monoclinic As$_{2}$Se$_{3}$, $\mathrm{W_{As}}$ defect, 4e Wyckoff site, 3 Se neighbours, mean distance 2.43 Å | DFT-HSE06 (remark: a lower state may be missing) | highest stable defect charge state: 2 e | lowest thermodynamically stable charge state: -1 e
rutile (TiO$_{2}$), $\mathrm{Re_{Ti}}$ defect | r²SCAN with HSE06 band edges (remark: a further charge may be stable) | highest stable defect charge state: 3 e
α-GeSe (Pnma), $\mathrm{Au_{Ge}}$ defect | r²SCAN+rVV10 with HSE06 band edges (remark: a further charge may be stable; this method missed its lab check) | highest stable defect charge state: 0.00 e
hawleyite (CdS), $\mathrm{Li_{i}}$ defect | DD-RSH-CAM (remark: a lower state may be missing; this method missed its lab check) | highest stable defect charge state: 1 e | lowest thermodynamically stable charge state: 0.00 e
ordered AlSb$_{0.5}$As$_{0.5}$ (P-4m2), $\mathrm{Ag_{Al}}$ defect, alloy with ordered site occupancies | r²SCAN+rVV10 with HSE06 band edges (remark: a further charge may be stable) | highest stable defect charge state: 0.00 e
ordered Mg$_{0.125}$Zn$_{0.875}$Se (F-43m), $\mathrm{C_{i}}$ defect, alloy with ordered site occupancies | DFT-HSE06 (remark: a lower state may be missing; a charge may not be stable; this method missed its lab check) | highest stable defect charge state: 3 e | lowest thermodynamically stable charge state: -2 e
rhombohedral Bi$_{2}$Te$_{3}$, $\mathrm{As_{Te}}$ defect, site 6c, coordination 3 Bi + 2 Te, d$_{mean}$ = 3.36 Å | DFT-HSE06 (remark: a charge may not be stable; a further charge may be stable; this method missed its lab check) | highest stable defect charge state: 1 e
ordered Ga$_{0.25}$Al$_{0.75}$P (P-43m), $\mathrm{Ni_{Al}}$ defect, alloy with ordered site occupancies | r²SCAN with HSE06 band edges (remark: a charge may not be stable; this method missed its lab check) | highest stable defect charge state: 1 e | lowest thermodynamically stable charge state: -2 e